Simulation summary

Q: What does transition-state theory on r2SCAN+rVV10 give for the reaction [C2H5S]* + HfCl4 → Cl* + [C2H5S]HfCl3* at a full inhibitor layer of ethanethiol (bound by EtSH → C2H5S* + ½ H2; 6.1 per nm²), less one molecule per cell, on bare (110) face of tungsten (1.48 nm² cell, gas at 10 Pa) (remark: not checked against measurements; from a constrained structure, not a true saddle; the top may be a constrained point on the way into the layer; with estimated vibrations)?
A: The log10 of the prefactor of the reaction from the adsorbed state in s⁻¹ (250 °C) is 12.1 and the log10 of the rate constant of the reaction from the adsorbed state in s⁻¹ (250 °C) is 7.9.